Compound & System & Theory & Remark & Result \\
\hline
Ru(EtCp)2 adsorbed on bare Mo(110) & coverage 0.89 per nm², intact & r2SCAN+rVV10 & partly dissociated, with a bond stretched by over 18% & shortest adsorbate–surface Ru–Mo distance 2.65 Å; shortest adsorbate–surface C–Mo distance 2.24 Å; maximum change in Ru–C bond length upon adsorption 0.695 Å; largest C-C bond length change, adsorbed minus free molecule 0.092 Å; maximum change in C–H bond length upon adsorption 0.056 Å \\
(benzene)(1,3-cyclohexadiene)ruthenium adsorbed on bare β-Mo2N(001) & coverage 0.69 per nm², intact & rev-vdW-DF2 & partly dissociated, with a bond stretched by over 18%; the surface is metastable, as it has a lower form & shortest adsorbate–surface Ru–Mo distance 2.69 Å \\